r2SCAN run on TmB12C2 (Imma) finished: formation enthalpy = -0.26 eV per atom
r2SCAN run on YScF6 (R-3m) finished: density ρ = 4.29 g/cc, E_hull (compound itself excluded from the hull) = 273 meV per atom, atomization energy per atom = 5.78 eV per atom
HSE06 run on CsLiGe2 (Fd-3m) finished: computed band-gap energy = 0.97 eV
r2SCAN run on SrAg3GaSe4 (P1) finished: net spin moment = 0.00 μB/atom
r²SCAN+rVV10 run on P12O25 (Pmn21) finished: modulus of rigidity = 39 GPa, E = 91 GPa
GW (G0W0@r²SCAN) run on Mg2SiB48C2 (C222), start: r²SCAN finished: computed band-gap energy = 2.37 eV
r2SCAN run on BaZrWN4 (P212121) finished: formation enthalpy = -1.19 eV per atom
r2SCAN run on Cr2Mn4GeSiC2 (Amm2) finished: modulus of rigidity = 91 GPa, E = 223 GPa
r²SCAN+rVV10 run on Mg3O2(TeO3) (P21) finished: V/N = 12.3 Å^3/atom
HSE06 without dispersion (on r²SCAN+rVV10's structures) run on rhombohedral bismuth telluride (R-3m), scheme: MBD-FI, parts: layers finished: HSE06 exfoliation energy without dispersion correction = 1.5 meV/Å^2
diffusion Monte Carlo on cohesion (with LDA's fixed nodes) run on yttrium oxycyanamide (Y2O2(CN2)) (P-3m1) finished: diffusion Monte Carlo cohesive energy = 6.94 eV per atom
r2SCAN run on SrAlSbO4 (P-1) finished: V/N = 14.9 Å^3/atom